When Zr6ON in No. 163 is calculated with r2SCAN meta-GGA, the unscreened free-carrier plasma energy ħω_p is 2.05 eV, the lowest principal unscreened plasma frequency is 1.81 eV, the ħω of the lowest plasmon is 14.08 eV, the αs (opaque sample) is 45 %, the fraction of daylight transmitted by a 10-nm-thick film is 23 % and the spectral width of the indefinite-permittivity range is 0.00 eV.
We ran r2SCAN meta-GGA on PdZnAl4 in I41/amd and found that its unscreened free-carrier plasma energy ħω_p is 6.97 eV, its lowest principal unscreened plasma frequency is 6.86 eV, its ħω of the lowest plasmon is 15.73 eV, its αs (opaque sample) is 32 %, its fraction of daylight transmitted by a 10-nm-thick film is 32 % and its spectral width of the indefinite-permittivity range is 0.00 eV.
We ran r2SCAN meta-GGA on La4Rh2Ag5 in No. 10 and found that its unscreened free-carrier plasma energy ħω_p is 2.56 eV, its lowest principal unscreened plasma frequency is 2.20 eV, its ħω of the lowest plasmon is 10.78 eV, its Q_LSP (−ε′/ε″) at 633 nm is 0.25, its αs (opaque sample) is 42 % and its fraction of daylight transmitted by a 10-nm-thick film is 31 %.
We ran r2SCAN meta-GGA on AgScSbS4 in No. 74 and found that its unscreened free-carrier plasma energy ħω_p is 2.28 eV, its lowest principal unscreened plasma frequency is 1.83 eV, its ħω of the lowest plasmon is 17.92 eV, its αs (opaque sample) is 74 %, its fraction of daylight transmitted by a 10-nm-thick film is 60 % and its spectral width of the indefinite-permittivity range is 0.03 eV.
We ran r2SCAN meta-GGA on ScZr2InC in No. 123 and found that its unscreened free-carrier plasma energy ħω_p is 3.58 eV, its lowest principal unscreened plasma frequency is 3.48 eV, its ħω of the lowest plasmon is 15.07 eV, its αs (opaque sample) is 53 %, its fraction of daylight transmitted by a 10-nm-thick film is 18 % and its spectral width of the indefinite-permittivity range is 0.00 eV.
We ran r2SCAN meta-GGA on Y6Au2Zn in No. 71 and found that its unscreened free-carrier plasma energy ħω_p is 1.74 eV, its lowest principal unscreened plasma frequency is 1.45 eV, its ħω of the lowest plasmon is 12.18 eV, its Q_LSP (−ε′/ε″) at 633 nm is 0.35, its αs (opaque sample) is 42 % and its fraction of daylight transmitted by a 10-nm-thick film is 31 %.
When Y5SnTe5 in No. 12 is calculated with r²SCAN+rVV10, the unscreened free-carrier plasma energy ħω_p is 2.68 eV, the lowest principal unscreened plasma frequency is 2.45 eV, the ħω of the lowest plasmon is 0.89 eV, the width of the transparent region above the plasmon frequency is 0.22 eV, the αs (opaque sample) is 68 % and the fraction of daylight transmitted by a 10-nm-thick film is 51 %.
When ScZrAl in No. 129 is calculated with r2SCAN meta-GGA, the unscreened free-carrier plasma energy ħω_p is 3.15 eV, the lowest principal unscreened plasma frequency is 1.83 eV, the ħω of the lowest plasmon is 15.07 eV, the Q_LSP (−ε′/ε″) at 633 nm is 0.06, the αs (opaque sample) is 42 % and the fraction of daylight transmitted by a 10-nm-thick film is 26 %.
When SrMg2AuGe in No. 107 is calculated with r2SCAN meta-GGA, the unscreened free-carrier plasma energy ħω_p is 4.62 eV, the lowest principal unscreened plasma frequency is 3.90 eV, the ħω of the lowest plasmon is 11.48 eV, the αs (opaque sample) is 47 %, the fraction of daylight transmitted by a 10-nm-thick film is 21 % and the spectral width of the indefinite-permittivity range is 0.00 eV.
We ran r2SCAN meta-GGA on Ni2AlSi in No. 4 and found that its unscreened free-carrier plasma energy ħω_p is 4.20 eV, its lowest principal unscreened plasma frequency is 4.00 eV, its ħω of the lowest plasmon is 20.34 eV, its αs (opaque sample) is 48 %, its fraction of daylight transmitted by a 10-nm-thick film is 19 % and its spectral width of the indefinite-permittivity range is 0.00 eV.
When CaLa3Ag4 in No. 123 is calculated with r2SCAN meta-GGA, the unscreened free-carrier plasma energy ħω_p is 4.00 eV, the ħω of the lowest plasmon is 10.42 eV, the Q_LSP (−ε′/ε″) at 633 nm is 0.27, the αs (opaque sample) is 40 %, the fraction of daylight transmitted by a 10-nm-thick film is 40 % and the spectral width of the indefinite-permittivity range is 0.00 eV.
We ran r2SCAN meta-GGA on CsCl-type TiCo and found that its unscreened free-carrier plasma energy ħω_p is 4.73 eV, its ħω of the lowest plasmon is 8.72 eV, its αs (opaque sample) is 49 %, its fraction of daylight transmitted by a 10-nm-thick film is 21 % and its interband ε2 averaged over 800–2500 nm is 15.
When Cu2MgAsSe4 in No. 121 is calculated with r2SCAN meta-GGA, the unscreened free-carrier plasma energy ħω_p is 1.77 eV, the lowest principal unscreened plasma frequency is 1.55 eV, the ħω of the lowest plasmon is 16.79 eV, the onset of interband transitions is 0.39 eV, the αs (opaque sample) is 70 % and the fraction of daylight transmitted by a 10-nm-thick film is 43 %.
When Hf2MnPd in No. 225 is calculated with r2SCAN meta-GGA, the unscreened free-carrier plasma energy ħω_p is 4.56 eV, the ħω of the lowest plasmon is 13.35 eV, the Q_LSP (−ε′/ε″) at 633 nm is 0.13, the αs (opaque sample) is 41 %, the fraction of daylight transmitted by a 10-nm-thick film is 24 % and the interband ε2 averaged over 800–2500 nm is 36.
When Ba3AlSb2O9 in P-3m1 is calculated with r2SCAN meta-GGA, the unscreened free-carrier plasma energy ħω_p is 2.58 eV, the lowest principal unscreened plasma frequency is 1.19 eV, the ħω of the lowest plasmon is 1.43 eV, the onset of interband transitions is 4.48 eV, the width of the transparent region above the plasmon frequency is 3.04 eV and the αs (opaque sample) is 73 %.
When TaNb3Mo in P-1 is calculated with r2SCAN meta-GGA, the unscreened free-carrier plasma energy ħω_p is 6.50 eV, the lowest principal unscreened plasma frequency is 5.82 eV, the ħω of the lowest plasmon is 10.56 eV, the Q_LSP (−ε′/ε″) at 633 nm is 0.12, the αs (opaque sample) is 33 % and the fraction of daylight transmitted by a 10-nm-thick film is 20 %.
When HfIr6Si4 in No. 187 is calculated with r2SCAN meta-GGA, the unscreened free-carrier plasma energy ħω_p is 2.56 eV, the lowest principal unscreened plasma frequency is 2.42 eV, the αs (opaque sample) is 51 %, the fraction of daylight transmitted by a 10-nm-thick film is 22 %, the spectral width of the indefinite-permittivity range is 0.00 eV and the interband ε2 averaged over 800–2500 nm is 23.
We ran r²SCAN+rVV10 on TaPtSe5 in Cmcm and found that its unscreened free-carrier plasma energy ħω_p is 2.83 eV, its lowest principal unscreened plasma frequency is 0.53 eV, its ħω of the lowest plasmon is 9.37 eV, its αs (opaque sample) is 56 %, its fraction of daylight transmitted by a 10-nm-thick film is 36 % and its spectral width of the indefinite-permittivity range is 0.42 eV.
We ran r2SCAN meta-GGA on CaIn4Sn in No. 63 and found that its unscreened free-carrier plasma energy ħω_p is 5.91 eV, its lowest principal unscreened plasma frequency is 5.30 eV, its ħω of the lowest plasmon is 11.86 eV, its Q_LSP (−ε′/ε″) at 633 nm is 1.5, its αs (opaque sample) is 17 % and its fraction of daylight transmitted by a 10-nm-thick film is 18 %.
We ran r2SCAN meta-GGA on Zr2InS in No. 160 and found that its unscreened free-carrier plasma energy ħω_p is 3.56 eV, its lowest principal unscreened plasma frequency is 2.19 eV, its ħω of the lowest plasmon is 14.78 eV, its αs (opaque sample) is 44 %, its fraction of daylight transmitted by a 10-nm-thick film is 21 % and its spectral width of the indefinite-permittivity range is 0.00 eV.
We ran r2SCAN meta-GGA on Ti2NbGa4 in No. 139 and found that its unscreened free-carrier plasma energy ħω_p is 3.05 eV, its lowest principal unscreened plasma frequency is 2.58 eV, its ħω of the lowest plasmon is 16.64 eV, its αs (opaque sample) is 48 %, its fraction of daylight transmitted by a 10-nm-thick film is 21 % and its spectral width of the indefinite-permittivity range is 0.00 eV.
When Pt2CuAu6 in C2/m is calculated with r2SCAN meta-GGA, the unscreened free-carrier plasma energy ħω_p is 6.48 eV, the lowest principal unscreened plasma frequency is 6.33 eV, the ħω of the lowest plasmon is 23.81 eV, the Q_LSP (−ε′/ε″) at 633 nm is 0.52, the αs (opaque sample) is 32 % and the fraction of daylight transmitted by a 10-nm-thick film is 27 %.
When Y4ScTe5 in No. 139 is calculated with r²SCAN+rVV10, the unscreened free-carrier plasma energy ħω_p is 3.57 eV, the lowest principal unscreened plasma frequency is 1.26 eV, the ħω of the lowest plasmon is 16.01 eV, the Q_LSP (−ε′/ε″) at 633 nm is 0.02, the αs (opaque sample) is 53 % and the fraction of daylight transmitted by a 10-nm-thick film is 71 %.
When Y6Ge2BiTe3 in No. 12 is calculated with r²SCAN+rVV10, the unscreened free-carrier plasma energy ħω_p is 2.92 eV, the lowest principal unscreened plasma frequency is 2.69 eV, the ħω of the lowest plasmon is 0.79 eV, the onset of interband transitions is 0.92 eV, the width of the transparent region above the plasmon frequency is 0.13 eV and the αs (opaque sample) is 63 %.